Simulation summary

Within HSE06-D3(BJ) on r2SCAN+rVV10 geometries, one Ne atom on free-standing monolayer 1H-MoS2 with two neighbouring S vacancies in the upper face (in its physisorption potential well on the upper side) is found to have a calculated gap between the highest occupied and lowest unoccupied states at Γ for a sheet supercell of 79 atoms of 1.47 eV.
one Se guest atom on free-standing monolayer h-BN containing a four-atom pore (one N site and its three neighbours) whose 6 rim atoms each bear one H (where the atom lands) was studied in r2SCAN+rVV10, where its calculated gap between the highest occupied and lowest unoccupied states at Γ for a sheet supercell of 74 atoms equals 2.81 eV.
Within r2SCAN+rVV10, one Si atom on free-standing monolayer H-phase MoS2 with the closest cross-face pair of S vacancies (at the saddle point for passage through the sheet) (remark: bonds of the sheet break open) is found to have a calculated gap between the highest occupied and lowest unoccupied states at Γ for a sheet supercell of 79 atoms of 0.54 eV.
one He atom on isolated single-sheet h-BN with a divacancy defect (in the physisorbed state) was studied in HSE06-D3(BJ) on r2SCAN+rVV10 geometries, where its calculated gap between the highest occupied and lowest unoccupied states at Γ for a sheet supercell of 70 atoms equals 3.51 eV.
one N2 molecule on free-standing monolayer h-BN with a four-atom pore (one N and its three nearest neighbours) whose 6 edge atoms are each terminated by one H (in the physisorbed state) was studied in HSE06-D3(BJ) on r2SCAN+rVV10 geometries, where its calculated gap between the highest occupied and lowest unoccupied states at Γ for a sheet supercell of 74 atoms equals 5.06 eV.